Calculated properties

| Compound | Space group | Theory | Result |
|---|---|---|---|
| HgAs2O6 | P-31m | DFT-PBEsol | shear modulus (Hill average) 42.10 GPa; Young's modulus (Hill average) 114.7 GPa; elastic constant C11 298.9 GPa; elastic constant C12 145.8 GPa; elastic constant C13 77.15 GPa |
| Cd2 Hg1 O3 | Cm | SevenNet-l3i5 (machine-learned potential) | shear modulus (Hill average) 14.64 GPa; Young's modulus (Hill average) 41.46 GPa; Poisson's ratio (Hill average) 0.416; longitudinal speed of sound in a polycrystal 3.684 km/s; transverse speed of sound in a polycrystal 1.399 km/s; elastic Debye temperature 182.0 K |